{"compound": "AuMoV2(100) slab", "space_group": "P4/nmm, No. 129", "system": "9.2 Å film", "method": "PET-OMat-S (machine-learned potential)", "surface energy [J/m^2]": 2.23}
{"compound": "BiMg2Pd(110) slab", "space_group": "P4/mmm, No. 123", "system": "7.0 Å film", "method": "DFT (PBEsol)", "surface energy [J/m^2]": 0.68}
{"compound": "Cd3HgZn3Te7", "space_group": "R3m", "system": "Mg substituting for Zn (site 1 of 3), 1 in 9", "method": "r2SCAN+rVV10", "remark": "doubtful: it includes the strain energy of another functional's geometry", "ΔE_sub [eV]": -1.07}
{"compound": "Tl2Cu2ZrS4", "space_group": "C2/m", "method": "DFT (PBEsol)", "ΔE_f [eV/atom]": -0.79}
{"compound": "Rb2Ag4S3", "space_group": "C2/m", "system": "Br substituting for S (site 3 of 3), 1 in 12", "method": "AM05", "calculated highest occupied to lowest unoccupied eigenvalue gap [eV]": 0.000}
{"compound": "In2MnS6Zr2(010) slab", "space_group": "C2/m, No. 12", "system": "5.4 Å film", "method": "DFT (r2SCAN)", "remark": "not the ground state", "ionization potential [eV]": 4.77}
{"compound": "aluminum antimonide", "space_group": "P6_3/mmc, No. 194", "method": "DFT (PBEsol)", "calculated energy band gap [eV]": 0.00, "measured": "AlSb (zincblende, F-43m): band gap = 1.6 eV (0 K)"}
{"compound": "B2 cobalt aluminide", "space_group": "Pm-3m, No. 221", "method": "mBEEF", "D(E) averaged from about 0.4 eV below to about 0.4 eV above E_F [states/eV per atom]": 0.438}
{"compound": "Ba2La4O9Sr", "space_group": "R3, No. 146", "method": "WC", "remark": "doubtful: it includes the strain energy of another functional's geometry", "ΔE_f [eV/atom]": -3.22}
{"compound": "CaYS2", "system": "(110) film, about 11 Å thick ({100} on the underlying cubic axes), with Sr for the outermost Ca", "method": "AM05", "remark": "doubtful", "work function φ [eV]": 1.45}
{"compound": "Cu3NiPt2", "space_group": "C2/m, No. 12", "system": "Fe(Pt) center, 1 in 12", "method": "DFT (PBEsol)", "highest spin magnetic moment among all atomic sites [μB]": 2.903}
{"compound": "Hf2Rh3Y", "space_group": "P4/mmm, No. 123", "method": "DFT (r2SCAN)", "atomic volume [Å3/atom]": 18.3}
{"compound": "Au6Ag2Ge", "space_group": "Cmmm", "system": "neutral Ag-on-Au antisite (next to 2 Ag, 7 Au and 2 Ge), 27-atom cell", "method": "optB88-vdW", "remark": "doubtful: the cells may differ in a second way, such as a distortion that only some of them made, so their differences needn't come from the stated change", "D(E) averaged from about 0.4 eV below to about 0.4 eV above E_F [states/eV per atom]": 0.314}
{"compound": "C2Sb2Ti3V", "space_group": "P3m1, No. 156", "method": "PET-OMAD-S (machine-learned potential)", "single-crystal elastic constant C44 [GPa]": 97.92, "polycrystalline Poisson's ratio ν (Hill average)": 0.272, "polycrystalline longitudinal sound velocity [km s⁻¹]": 6.163, "polycrystalline transverse sound velocity [km s⁻¹]": 3.449, "Debye temperature (elastic) [K]": 472.6}
{"compound": "delafossite copper indium oxide", "method": "optPBE-vdW", "compression modulus [GPa]": 119}
{"compound": "ordered Ca3Ga0.5Al0.5", "space_group": "I4/mmm, No. 139", "method": "MACE-MPA-0 (machine-learned potential)", "wavenumber of the lowest-lying optical phonon at the Brillouin zone centre (negative if imaginary) [cm^-1]": 50.04}
{"compound": "Co4PtTi", "space_group": "F-43m, No. 216", "system": "V(Pt)⁰ center, 24-atom cell", "method": "DFT (r2SCAN)", "remark": "doubtful", "D(E) averaged from about 0.4 eV below to about 0.4 eV above E_F [states/eV per atom]": 0.905, "spin polarization near the Fermi level [%]": -55.87, "total spin magnetic moment of the cell [μB]": 23.97, "highest spin magnetic moment among all atomic sites [μB]": 1.856}
{"compound": "Pd7Ta", "space_group": "C2/m, No. 12", "method": "v2-sregTM", "D(E) averaged from about 0.4 eV below to about 0.4 eV above E_F [states/eV per atom]": 0.591}
{"compound": "O4Rb2Zn3", "space_group": "C2/c, No. 15", "system": "V(Zn)⁰ center (site 1 of 2), 36-atom cell, from the pure elements", "method": "SevenNet-l3i5 (machine-learned potential)", "formation energy [eV]": 3.46}
{"compound": "InSb2Te4", "space_group": "R-3m, No. 166", "method": "r2SCAN+D3(BJ)", "cell parameter a [angstrom]": 4.303, "cell parameter along the c axis [angstrom]": 41.17, "ρ [g/cm3]": 6.557, "nearest-neighbor distance averaged over all atoms [angstrom]": 3.037, "average interlayer spacing [angstrom]": 13.72}
{"compound": "1T-hafnium disulphide", "system": "Mn(Hf) center, 1 in 9", "method": "DFT (PBEsol)", "total spin magnetic moment of the cell [μB]": 3, "highest spin magnetic moment among all atomic sites [μB]": 3.166}
{"compound": "Al2BP2As", "space_group": "I-4m2", "system": "(100) surface, 5.5 Å film", "method": "PET-MAD-S 1.6+D3(BJ) (machine-learned potential)", "surface energy [J/m^2]": 1.13}
{"compound": "Hf3S5Se5Zr2", "space_group": "Cm, No. 8", "method": "rev-vdW-DF2", "atomic volume [Å3/atom]": 23.6}
{"compound": "Ti4NiPt", "space_group": "P4/mmm", "method": "BEEF-vdW", "atomic volume [Å3/atom]": 15.5}